Relaxed structures from a DFT study of these cases:
- MoF6 adsorbed on a full inhibitor layer of ethanol (bound by EtOH → C2H5O* + ½ H2; 5.9 per nm²) on bare Mo(110)
- the reaction MoF6 → MoF4* + F* + F* at a full inhibitor layer of ethanol (bound by EtOH → C2H5O* + ½ H2; 5.9 per nm²) on bare Mo(110)
- MoF6 adsorbed on a full inhibitor layer of ethanol (bound by EtOH → C2H5O* + ½ H2; 5.9 per nm²), less one molecule per cell, on bare Mo(110)
- the reaction MoF6 → MoF4* + F* + F* at a full inhibitor layer of ethanol (bound by EtOH → C2H5O* + ½ H2; 5.9 per nm²), less one molecule per cell, on bare Mo(110)

They can include metastable forms and reference structures, such as a clean host or a free molecule. Learned potentials proposed many of the starting structures, and made any amorphous part.

A slab (C18F6H45Mo89O9), relaxed in r2SCAN+rVV10 with the first 44 atoms held:
167
Lattice="12.9631 0 0 -6.1003 11.8623 0 0 0 27.5" pbc="T T F"
Mo 6.482 0 6
Mo 9.15 0.539 6
Mo 11.819 1.078 6
Mo 1.525 1.618 6
Mo 4.194 2.157 6
Mo 6.863 2.696 6
Mo 9.532 3.235 6
Mo -0.762 3.774 6
Mo 1.906 4.314 6
Mo 4.575 4.853 6
Mo 7.244 5.392 6
Mo -3.05 5.931 6
Mo -0.381 6.47 6
Mo 2.288 7.01 6
Mo 4.957 7.549 6
Mo 7.625 8.088 6
Mo -2.669 8.627 6
Mo 0 9.166 6
Mo 2.669 9.706 6
Mo 5.338 10.245 6
Mo -4.957 10.784 6
Mo -2.288 11.323 6
Mo 0 0 8.223
Mo 2.669 0.539 8.223
Mo 5.338 1.078 8.223
Mo 8.007 1.618 8.223
Mo 10.676 2.157 8.223
Mo 0.381 2.696 8.223
Mo 3.05 3.235 8.223
Mo 5.719 3.774 8.223
Mo 8.388 4.314 8.223
Mo -1.906 4.853 8.223
Mo 0.763 5.392 8.223
Mo 3.431 5.931 8.223
Mo 6.1 6.47 8.223
Mo 8.769 7.01 8.223
Mo -1.525 7.549 8.223
Mo 1.144 8.088 8.223
Mo 3.813 8.627 8.223
Mo 6.482 9.166 8.223
Mo -3.813 9.706 8.223
Mo -1.144 10.245 8.223
Mo 1.525 10.784 8.223
Mo 4.194 11.323 8.223
Mo 6.891 2.689 10.443
Mo 9.549 3.228 10.429
Mo 4.569 4.84 10.423
Mo 2.245 7.035 10.413
Mo 2.681 9.728 10.431
Mo 0.387 11.844 10.43
Mo 9.161 0.552 10.481
Mo 11.833 1.074 10.472
Mo 1.555 1.617 10.473
Mo 4.21 2.159 10.476
Mo -0.736 3.77 10.451
Mo 1.906 4.291 10.475
Mo 7.256 5.398 10.454
Mo 9.911 5.932 10.474
Mo -0.401 6.474 10.464
Mo 4.952 7.571 10.462
Mo 7.626 8.095 10.465
Mo -2.699 8.623 10.48
Mo -0.022 9.172 10.468
Mo 5.324 10.25 10.487
Mo -4.969 10.768 10.456
Mo -2.286 11.328 10.454
Mo 3.366 5.948 12.53
Mo 1.169 8.108 12.477
Mo 0.038 0.136 12.605
Mo 2.572 0.492 12.616
Mo 5.35 1.122 12.58
Mo 7.896 1.542 12.599
Mo 8.395 4.203 12.617
Mo -1.963 4.881 12.558
Mo 6.07 6.447 12.553
Mo -3.757 9.741 12.606
Mo -1.154 10.178 12.647
Mo 1.529 10.822 12.628
Mo 10.686 2.261 12.684
Mo 0.349 2.772 12.656
Mo 5.76 3.782 12.65
Mo 0.764 5.342 12.7
Mo -1.479 7.565 12.726
Mo 3.843 8.599 12.654
Mo 6.486 9.185 12.664
Mo 4.122 11.194 12.692
Mo 3.14 3.299 12.788
Mo 8.856 6.923 12.762
O 11.298 0.629 13.99
O 3.76 1.496 14.033
O 8.937 2.663 14.115
O 0.26 7.025 14.067
O 8.122 8.647 14.059
F 8.095 5.529 14.2
O -2.486 6.355 14.184
O 4.862 9.632 14.229
O 0.262 10.291 14.274
O 0.578 3.964 14.371
F 3.511 7.082 14.402
Mo 4.649 5.259 14.587
F 6.044 6.739 14.678
F 5.892 3.678 14.841
F 3.208 3.872 14.895
H 1.72 8.183 14.899
H -1.35 3.722 15.031
H 6.064 0.287 15.098
C 0.9 7.563 15.26
C 11.254 0.682 15.425
C -0.398 4.164 15.377
H 2.594 9.693 15.381
C 0.426 11.192 15.363
C 3.896 1.278 15.463
C 8.807 3.029 15.513
H -0.556 5.237 15.459
C 8.107 8.838 15.49
H -4.254 10.908 15.491
H 1.49 11.407 15.464
H 4.061 0.205 15.568
H 1.899 2.028 15.617
H 8.257 3.967 15.558
C -2.758 6.239 15.605
C 4.683 9.282 15.631
H -2.925 9.774 15.552
H 6.656 11.053 15.574
H 10.403 0.087 15.748
H 0.401 0.828 15.667
H 11.078 1.718 15.722
H 1.817 5.652 15.663
H 9.13 6.317 15.721
H 0.183 8.231 15.724
H 4.853 8.214 15.727
H 4.793 1.819 15.768
H 7.078 9.029 15.781
H 9.818 3.211 15.889
H -2.501 5.227 15.908
H -1.921 8.188 15.914
C -3.937 9.956 15.914
C 12.551 0.177 15.979
H 7.087 1.862 15.993
H 8.381 7.896 15.958
C 1.45 6.524 16.205
C 3.326 9.663 16.186
H 5.453 9.797 16.201
C 2.699 1.716 16.284
H 8.624 1.051 16.378
C 8.102 2.006 16.357
F 4.505 5.597 16.518
C -2.049 7.257 16.463
H -1.145 10.327 16.581
C -0.015 3.61 16.733
H 2.308 6.926 16.742
H 3.319 10.637 16.676
C -0.114 10.669 16.678
H 0.003 2.524 16.752
H -1.072 6.917 16.793
H 2.34 0.902 16.916
H 2.941 2.575 16.906
H 0.718 6.192 16.94
H 3.005 8.925 16.921
H 0.967 3.969 17.037
H -3.919 10.035 17.005
H 12.535 0.124 17.071
H 0.489 9.846 17.062
H 8.041 2.388 17.38
H -2.649 7.469 17.352
H -0.093 11.474 17.418
H -0.75 3.949 17.472

A slab (C18F6H45Mo89O9, net moment 0.9 μB), relaxed in r2SCAN+rVV10 with the first 44 atoms held:
167
Lattice="12.9631 0 0 -6.1003 11.8623 0 0 0 27.5" pbc="T T F"
Mo 6.482 0 6
Mo 9.15 0.539 6
Mo 11.819 1.078 6
Mo 1.525 1.618 6
Mo 4.194 2.157 6
Mo 6.863 2.696 6
Mo 9.532 3.235 6
Mo -0.762 3.774 6
Mo 1.906 4.314 6
Mo 4.575 4.853 6
Mo 7.244 5.392 6
Mo -3.05 5.931 6
Mo -0.381 6.47 6
Mo 2.288 7.01 6
Mo 4.957 7.549 6
Mo 7.625 8.088 6
Mo -2.669 8.627 6
Mo 0 9.166 6
Mo 2.669 9.706 6
Mo 5.338 10.245 6
Mo -4.957 10.784 6
Mo -2.288 11.323 6
Mo 0 0 8.223
Mo 2.669 0.539 8.223
Mo 5.338 1.078 8.223
Mo 8.007 1.618 8.223
Mo 10.676 2.157 8.223
Mo 0.381 2.696 8.223
Mo 3.05 3.235 8.223
Mo 5.719 3.774 8.223
Mo 8.388 4.314 8.223
Mo -1.906 4.853 8.223
Mo 0.763 5.392 8.223
Mo 3.431 5.931 8.223
Mo 6.1 6.47 8.223
Mo 8.769 7.01 8.223
Mo -1.525 7.549 8.223
Mo 1.144 8.088 8.223
Mo 3.813 8.627 8.223
Mo 6.482 9.166 8.223
Mo -3.813 9.706 8.223
Mo -1.144 10.245 8.223
Mo 1.525 10.784 8.223
Mo 4.194 11.323 8.223
Mo 6.889 2.691 10.444
Mo 9.548 3.229 10.428
Mo 4.567 4.84 10.424
Mo 2.249 7.03 10.416
Mo 2.681 9.727 10.432
Mo 0.386 11.844 10.43
Mo 9.16 0.552 10.482
Mo 11.833 1.075 10.472
Mo 1.556 1.616 10.474
Mo 4.209 2.158 10.477
Mo -0.735 3.77 10.451
Mo 1.905 4.291 10.476
Mo 7.252 5.401 10.454
Mo 9.91 5.931 10.473
Mo -0.401 6.474 10.463
Mo 4.954 7.572 10.46
Mo 7.625 8.096 10.465
Mo -2.699 8.622 10.48
Mo -0.02 9.171 10.468
Mo 5.323 10.251 10.488
Mo -4.97 10.769 10.456
Mo -2.285 11.327 10.453
Mo 3.376 5.946 12.529
Mo 1.171 8.107 12.475
Mo 0.036 0.137 12.606
Mo 2.57 0.49 12.616
Mo 5.346 1.123 12.58
Mo 7.895 1.542 12.598
Mo 8.39 4.202 12.614
Mo -1.962 4.88 12.556
Mo 6.069 6.447 12.552
Mo -3.759 9.742 12.606
Mo -1.155 10.178 12.647
Mo 1.528 10.821 12.628
Mo 10.686 2.262 12.684
Mo 0.347 2.773 12.655
Mo 5.756 3.778 12.652
Mo 0.767 5.342 12.699
Mo -1.481 7.565 12.725
Mo 3.84 8.597 12.652
Mo 6.486 9.19 12.66
Mo 4.123 11.196 12.691
Mo 3.137 3.301 12.798
Mo 8.857 6.924 12.759
O 11.295 0.628 13.991
O 3.751 1.499 14.034
O 8.936 2.665 14.114
O 0.261 7.025 14.064
O 8.123 8.646 14.056
F 8.084 5.535 14.192
O -2.49 6.356 14.184
O 4.857 9.626 14.227
O 0.261 10.294 14.275
O 0.572 3.965 14.37
F 3.489 7.057 14.417
Mo 4.65 5.263 14.642
F 6.048 6.751 14.677
F 5.915 3.684 14.834
F 3.196 3.875 14.912
H 1.712 8.186 14.911
H -1.357 3.723 15.027
H 6.063 0.289 15.101
C 0.891 7.562 15.263
C 11.248 0.678 15.426
C -0.405 4.165 15.375
H 2.594 9.701 15.378
C 0.423 11.194 15.366
C 3.893 1.281 15.463
C 8.807 3.033 15.511
H -0.564 5.238 15.457
C 8.104 8.839 15.486
H -4.256 10.909 15.486
H 1.487 11.407 15.471
H 4.064 0.209 15.566
H 1.894 2.022 15.623
H 8.259 3.971 15.556
C -2.767 6.238 15.604
C 4.679 9.278 15.63
H -2.928 9.775 15.552
H 6.652 11.051 15.574
H 10.397 0.08 15.745
H 0.394 0.827 15.672
H 11.07 1.712 15.725
H 1.801 5.649 15.671
H 9.12 6.315 15.717
H 0.169 8.227 15.724
H 4.85 8.21 15.726
H 4.788 1.826 15.766
H 7.074 9.033 15.773
H 9.819 3.213 15.886
H -2.51 5.226 15.907
H -1.932 8.187 15.918
C -3.94 9.957 15.911
C 12.545 0.174 15.981
H 7.086 1.868 15.995
H 8.375 7.898 15.957
C 1.436 6.522 16.211
C 3.323 9.659 16.186
H 5.451 9.794 16.197
C 2.696 1.71 16.288
H 8.622 1.055 16.378
C 8.102 2.011 16.357
C -2.061 7.256 16.466
F 4.518 5.609 16.568
H -1.152 10.327 16.577
H -0.007 2.524 16.749
C -0.026 3.61 16.732
H 2.295 6.924 16.749
H 3.319 10.628 16.686
C -0.121 10.669 16.678
H -1.085 6.915 16.798
H 2.34 0.892 16.917
H 2.934 2.567 16.914
H 0.703 6.193 16.947
H 2.997 8.914 16.912
H 0.955 3.969 17.039
H -3.926 10.039 17.002
H 12.527 0.118 17.073
H 0.481 9.844 17.062
H 8.043 2.394 17.38
H -2.663 7.467 17.354
H -0.102 11.473 17.42
H -0.763 3.947 17.468

A slab (C16F6H40Mo89O8), relaxed in r2SCAN+rVV10 with the first 44 atoms held:
159
Lattice="12.9631 0 0 -6.1003 11.8623 0 0 0 27.5" pbc="T T F"
Mo 6.482 0 6
Mo 9.15 0.539 6
Mo 11.819 1.078 6
Mo 1.525 1.618 6
Mo 4.194 2.157 6
Mo 6.863 2.696 6
Mo 9.532 3.235 6
Mo -0.762 3.774 6
Mo 1.906 4.314 6
Mo 4.575 4.853 6
Mo 7.244 5.392 6
Mo -3.05 5.931 6
Mo -0.381 6.47 6
Mo 2.288 7.01 6
Mo 4.957 7.549 6
Mo 7.625 8.088 6
Mo -2.669 8.627 6
Mo 0 9.166 6
Mo 2.669 9.706 6
Mo 5.338 10.245 6
Mo -4.957 10.784 6
Mo -2.288 11.323 6
Mo 0 0 8.223
Mo 2.669 0.539 8.223
Mo 5.338 1.078 8.223
Mo 8.007 1.618 8.223
Mo 10.676 2.157 8.223
Mo 0.381 2.696 8.223
Mo 3.05 3.235 8.223
Mo 5.719 3.774 8.223
Mo 8.388 4.314 8.223
Mo -1.906 4.853 8.223
Mo 0.763 5.392 8.223
Mo 3.431 5.931 8.223
Mo 6.1 6.47 8.223
Mo 8.769 7.01 8.223
Mo -1.525 7.549 8.223
Mo 1.144 8.088 8.223
Mo 3.813 8.627 8.223
Mo 6.482 9.166 8.223
Mo -3.813 9.706 8.223
Mo -1.144 10.245 8.223
Mo 1.525 10.784 8.223
Mo 4.194 11.323 8.223
Mo 1.559 1.608 10.416
Mo 6.841 2.696 10.437
Mo 1.884 4.303 10.434
Mo -2.69 8.616 10.419
Mo 2.668 9.719 10.413
Mo 6.503 0.007 10.469
Mo 9.169 0.537 10.455
Mo 11.838 1.062 10.454
Mo 4.207 2.181 10.466
Mo 9.521 3.222 10.453
Mo -0.772 3.763 10.476
Mo 4.574 4.873 10.463
Mo 7.248 5.408 10.474
Mo 9.894 5.924 10.468
Mo -0.416 6.445 10.491
Mo 2.275 7.004 10.469
Mo 4.946 7.565 10.453
Mo 7.62 8.074 10.486
Mo 0.005 9.157 10.457
Mo 5.321 10.235 10.466
Mo -4.973 10.768 10.467
Mo -2.243 11.351 10.459
Mo 0.08 0.142 12.594
Mo 2.639 0.511 12.591
Mo 10.66 2.07 12.627
Mo 0.347 2.705 12.603
Mo 3.074 3.233 12.598
Mo 5.677 3.781 12.638
Mo 8.306 4.381 12.607
Mo 3.35 5.826 12.586
Mo -1.549 7.485 12.617
Mo 1.17 8.112 12.573
Mo 3.788 8.512 12.631
Mo -3.713 9.786 12.565
Mo -1.197 10.171 12.561
Mo 1.588 10.789 12.591
Mo 4.183 11.144 12.609
Mo 8.032 1.69 12.689
Mo -1.978 4.774 12.71
Mo 0.766 5.416 12.708
Mo 6.02 6.571 12.675
Mo 8.78 7.11 12.676
Mo 6.472 9.199 12.744
Mo 5.41 1.082 12.788
O 7.634 5.968 14.042
O -0.091 11.182 14.04
O 3.669 1.603 14.092
O -0.305 4.188 14.076
O 4.362 6.907 14.11
O 0.049 7.093 14.098
O 8.174 8.835 14.123
O 5.854 10.907 14.065
F 6.894 1.639 14.527
F 5.543 4.03 14.565
F 9.9 4.28 14.566
F 10.918 1.938 14.762
Mo 8.98 2.409 14.839
H 1.378 9.357 15.241
H -2.67 10.015 15.236
H -5.084 10.454 15.303
C -0.36 7.432 15.437
H -0.631 8.489 15.421
C -4.707 9.442 15.429
H -0.054 0.887 15.538
C 3.506 1.252 15.483
C -0.302 4.097 15.518
C 7.419 6.199 15.46
H 3.007 6.251 15.491
C 4.049 6.582 15.482
H 6.861 7.137 15.506
H 2.191 10.907 15.481
C 0.058 11.029 15.474
C 5.486 11.054 15.47
H 4.448 11.387 15.489
H 3.926 0.254 15.611
H 1.332 2.737 15.603
H 9.467 6.788 15.633
H -1.279 6.87 15.643
H 2.431 1.169 15.674
H 1.826 4.422 15.686
H -1.035 3.347 15.797
H 6.796 5.383 15.814
H 4.675 5.735 15.768
C 1.337 10.303 15.782
H -0.811 10.483 15.848
H 6.172 0.163 15.914
F 7.906 3.536 15.922
H -0.641 5.053 15.909
H 5.533 10.058 15.908
F 8.956 0.895 16.005
C 1.064 3.712 16.013
H 3.675 8.634 16.003
C -3.307 9.53 15.981
H 7.593 8.895 16.107
C 12.453 0.18 16.236
H 5.241 2.302 16.225
C 8.707 6.298 16.244
H -2.879 8.563 16.229
H 3.758 3.241 16.27
H 1.603 7.694 16.292
C 4.169 2.241 16.408
C 4.23 7.773 16.386
H 9.073 5.319 16.53
C 0.676 7.172 16.505
H 5.282 8.052 16.47
H 0.896 6.116 16.63
H -5.82 11.559 16.811
H 11.827 0.754 16.922
H -3.324 10.148 16.884
H 1.418 10.113 16.856
H 1.072 3.645 17.104
H 8.542 6.896 17.144
H 3.995 1.929 17.442
H 3.864 7.539 17.388
H 0.291 7.552 17.456

A slab (C16F6H40Mo89O8), relaxed in r2SCAN+rVV10 with the first 44 atoms held:
159
Lattice="12.9631 0 0 -6.1003 11.8623 0 0 0 27.5" pbc="T T F"
Mo 6.482 0 6
Mo 9.15 0.539 6
Mo 11.819 1.078 6
Mo 1.525 1.618 6
Mo 4.194 2.157 6
Mo 6.863 2.696 6
Mo 9.532 3.235 6
Mo -0.762 3.774 6
Mo 1.906 4.314 6
Mo 4.575 4.853 6
Mo 7.244 5.392 6
Mo -3.05 5.931 6
Mo -0.381 6.47 6
Mo 2.288 7.01 6
Mo 4.957 7.549 6
Mo 7.625 8.088 6
Mo -2.669 8.627 6
Mo 0 9.166 6
Mo 2.669 9.706 6
Mo 5.338 10.245 6
Mo -4.957 10.784 6
Mo -2.288 11.323 6
Mo 0 0 8.223
Mo 2.669 0.539 8.223
Mo 5.338 1.078 8.223
Mo 8.007 1.618 8.223
Mo 10.676 2.157 8.223
Mo 0.381 2.696 8.223
Mo 3.05 3.235 8.223
Mo 5.719 3.774 8.223
Mo 8.388 4.314 8.223
Mo -1.906 4.853 8.223
Mo 0.763 5.392 8.223
Mo 3.431 5.931 8.223
Mo 6.1 6.47 8.223
Mo 8.769 7.01 8.223
Mo -1.525 7.549 8.223
Mo 1.144 8.088 8.223
Mo 3.813 8.627 8.223
Mo 6.482 9.166 8.223
Mo -3.813 9.706 8.223
Mo -1.144 10.245 8.223
Mo 1.525 10.784 8.223
Mo 4.194 11.323 8.223
Mo 9.143 0.515 10.437
Mo 1.54 1.595 10.448
Mo 9.525 3.21 10.446
Mo -0.741 3.784 10.443
Mo 1.899 4.312 10.444
Mo 4.943 7.552 10.434
Mo -2.669 8.643 10.406
Mo 2.679 9.716 10.409
Mo 6.498 0.006 10.466
Mo 11.816 1.058 10.464
Mo 4.192 2.182 10.462
Mo 6.869 2.71 10.493
Mo 4.577 4.866 10.473
Mo 7.253 5.38 10.483
Mo 9.892 5.93 10.459
Mo -0.382 6.462 10.478
Mo 2.283 6.997 10.481
Mo 7.621 8.095 10.472
Mo 0.014 9.17 10.467
Mo 5.328 10.251 10.475
Mo -4.965 10.781 10.461
Mo -2.266 11.334 10.481
Mo 10.595 2.113 12.497
Mo 8.877 7.044 12.537
Mo 2.56 0.509 12.618
Mo 8.041 1.653 12.621
Mo 0.301 2.729 12.613
Mo 3.09 3.272 12.605
Mo -1.938 4.73 12.574
Mo 3.397 5.84 12.626
Mo 6.076 6.521 12.634
Mo -1.528 7.526 12.591
Mo 1.206 8.136 12.568
Mo 3.861 8.598 12.621
Mo 6.566 9.141 12.595
Mo -1.207 10.193 12.578
Mo 1.556 10.789 12.621
Mo -0.024 0.167 12.699
Mo 5.334 1.128 12.704
Mo 5.758 3.699 12.654
Mo -3.762 9.796 12.655
Mo 4.16 11.166 12.672
Mo 8.526 4.343 12.823
Mo 0.808 5.445 12.768
O 7.702 6.076 14.006
O -0.088 11.324 14.008
O 3.59 1.667 14.076
O -0.412 4.242 14.08
O 4.452 6.967 14.084
O 0.036 7.128 14.054
O 7.925 9.236 14.262
O 5.407 11.597 14.291
F 7.676 1.51 14.745
F 6.164 3.649 14.834
F 8.703 3.808 14.921
H 11.137 1.567 15.188
H 11.053 3.63 15.337
H -5.562 10.924 15.309
H 9.872 0.359 15.372
C 10.955 0.499 15.376
H 2.698 3.781 15.449
C -0.917 4.083 15.427
C 7.661 6.406 15.418
H -3.357 7.297 15.441
C -0.244 7.432 15.435
H 1.484 9.763 15.435
H -3.101 10.736 15.382
C -0.159 11.153 15.448
C 3.252 1.709 15.485
C 4.298 6.785 15.506
H 7.109 7.344 15.485
H -0.404 8.51 15.499
C -5.087 9.956 15.494
H 2.233 1.317 15.572
H -0.986 10.465 15.647
H 3.332 6.304 15.672
H -1.191 6.95 15.688
H 0.249 2.32 15.763
H 5.073 6.092 15.843
H 3.617 8.8 15.828
H 5.704 0.256 15.887
H -1.052 5.077 15.854
H 7.105 5.623 15.924
H 3.927 1.042 16.02
C 3.347 3.112 16.025
H 4.364 3.484 15.969
H 9.572 5.62 16.03
C 9.033 6.565 16.016
H 5.353 8.587 16.015
C 1.139 10.629 16.009
H 1.914 11.393 15.976
C -3.715 10.171 16.09
Mo 7.471 2.896 16.198
H 1.109 5.939 16.185
H 1.759 7.587 16.188
C 4.386 8.118 16.204
H 7.238 9.4 16.191
C -0.023 3.237 16.292
H -3.212 9.23 16.31
C 0.864 6.99 16.352
H 0.887 3.761 16.57
C 11.51 0.092 16.722
H 12.579 0.296 16.808
H 5.243 10.889 16.895
F 6.023 2.01 17.014
F 9.033 2.242 17.015
H 8.93 6.921 17.044
H 0.995 10.325 17.05
H -3.798 10.748 17.015
H 3.033 3.122 17.072
H -0.562 2.964 17.201
H 4.259 7.998 17.283
H 0.554 7.113 17.393
H 10.986 0.655 17.496
F 7.31 4.236 17.542

A slab (C16F6H40Mo89O8), relaxed in r2SCAN+rVV10 with the first 44 atoms held:
159
Lattice="12.9631 0 0 -6.1003 11.8623 0 0 0 27.5" pbc="T T F"
Mo 6.482 0 6
Mo 9.15 0.539 6
Mo 11.819 1.078 6
Mo 1.525 1.618 6
Mo 4.194 2.157 6
Mo 6.863 2.696 6
Mo 9.532 3.235 6
Mo -0.762 3.774 6
Mo 1.906 4.314 6
Mo 4.575 4.853 6
Mo 7.244 5.392 6
Mo -3.05 5.931 6
Mo -0.381 6.47 6
Mo 2.288 7.01 6
Mo 4.957 7.549 6
Mo 7.625 8.088 6
Mo -2.669 8.627 6
Mo 0 9.166 6
Mo 2.669 9.706 6
Mo 5.338 10.245 6
Mo -4.957 10.784 6
Mo -2.288 11.323 6
Mo 0 0 8.223
Mo 2.669 0.539 8.223
Mo 5.338 1.078 8.223
Mo 8.007 1.618 8.223
Mo 10.676 2.157 8.223
Mo 0.381 2.696 8.223
Mo 3.05 3.235 8.223
Mo 5.719 3.774 8.223
Mo 8.388 4.314 8.223
Mo -1.906 4.853 8.223
Mo 0.763 5.392 8.223
Mo 3.431 5.931 8.223
Mo 6.1 6.47 8.223
Mo 8.769 7.01 8.223
Mo -1.525 7.549 8.223
Mo 1.144 8.088 8.223
Mo 3.813 8.627 8.223
Mo 6.482 9.166 8.223
Mo -3.813 9.706 8.223
Mo -1.144 10.245 8.223
Mo 1.525 10.784 8.223
Mo 4.194 11.323 8.223
Mo 9.14 0.533 10.439
Mo 1.539 1.601 10.431
Mo 4.186 2.172 10.443
Mo 9.544 3.209 10.423
Mo 1.899 4.309 10.448
Mo 9.905 5.921 10.446
Mo -2.69 8.615 10.449
Mo 2.673 9.723 10.405
Mo 6.489 0 10.465
Mo 11.825 1.062 10.464
Mo 6.858 2.695 10.456
Mo -0.746 3.777 10.463
Mo 4.57 4.875 10.462
Mo 7.271 5.399 10.455
Mo -0.394 6.463 10.485
Mo 2.28 7.01 10.474
Mo 4.948 7.55 10.464
Mo 7.618 8.061 10.502
Mo 0.002 9.168 10.475
Mo 5.322 10.241 10.46
Mo -4.982 10.755 10.469
Mo -2.265 11.338 10.472
Mo 10.587 2.119 12.549
Mo 5.715 3.724 12.546
Mo 0.037 0.122 12.634
Mo 2.581 0.499 12.591
Mo 8.026 1.716 12.577
Mo 0.307 2.698 12.623
Mo 3.102 3.231 12.625
Mo 8.354 4.385 12.635
Mo -1.984 4.771 12.593
Mo 1.183 8.125 12.563
Mo 3.81 8.534 12.607
Mo -3.724 9.781 12.608
Mo -1.198 10.198 12.597
Mo 1.573 10.811 12.611
Mo 4.156 11.214 12.604
Mo 5.37 1.145 12.721
Mo 0.796 5.427 12.722
Mo 3.372 5.802 12.651
Mo 6.049 6.443 12.698
Mo 8.83 7.072 12.73
Mo -1.559 7.502 12.656
Mo 6.476 9.187 12.7
O -0.396 4.239 14.036
O 5.788 10.848 14.049
O -0.057 11.356 14.008
O 3.603 1.584 14.073
O 7.673 5.838 14.107
O 4.423 7.019 14.065
O 0.098 7.066 14.052
O 8.16 8.698 14.086
H 8.208 0.352 15.447
C 0.405 7.427 15.432
H 1.194 8.186 15.405
C 0.149 11.332 15.448
H 10.688 0.964 15.477
C 3.304 1.418 15.471
H 6.88 1.531 15.533
C -0.65 4.184 15.455
H 6.781 4.691 15.54
C 7.543 5.478 15.5
C 4.384 7.306 15.489
C 8.353 8.707 15.52
H -3.031 10.149 15.533
C 5.496 10.878 15.474
H 2.213 1.414 15.561
H -1.463 3.466 15.602
H 9.155 4.063 15.565
H 3.617 8.066 15.639
H -1.256 8.769 15.569
H 4.559 10.337 15.616
H 5.35 7.75 15.749
H 0.537 10.348 15.701
H -4.633 10.855 15.746
H 3.657 0.433 15.776
H 12.426 0.969 15.835
H -1.006 5.171 15.757
H -3.95 7.869 15.758
C 7.217 0.544 15.87
H 0.876 2.766 15.936
H 3.561 3.485 15.935
H 0.82 6.545 15.921
H -0.824 11.453 15.927
C 11.491 0.425 15.992
H 1.41 4.447 16.002
H 3.109 5.685 16.026
H 9.633 5.72 15.961
H 7.167 6.349 16.042
H 7.381 8.524 15.987
C -4.006 9.999 16.003
H 6.288 10.333 15.99
C 8.841 4.978 16.077
H 4.833 5.299 16.124
C -0.816 7.946 16.141
H 5.012 2.507 16.197
C 0.578 3.776 16.219
C 3.923 2.52 16.286
C 4.091 6.077 16.297
H -1.577 7.17 16.252
F 2.571 9.803 16.322
H 7.313 0.548 16.957
H 11.254 0.396 17.058
H 8.712 4.76 17.139
H -0.536 8.315 17.13
H -3.877 9.963 17.088
H 3.66 2.407 17.34
H 0.379 3.797 17.292
H 4.073 6.336 17.356
F 2.033 7.801 17.942
F 4.423 8.992 18.005
Mo 2.636 9.572 18.224
F 0.841 10.149 18.278
F 3.225 11.349 18.366
F 2.7 9.32 20.058
